{"compound": "C6H8NNaO5", "space_group": "Ima2", "method": "r2SCAN+rVV10", "electrons per atom (filled shells, H 1s)": 0.5, "band centre from the valence band top (filled shells, H 1s) [eV]": -6.39}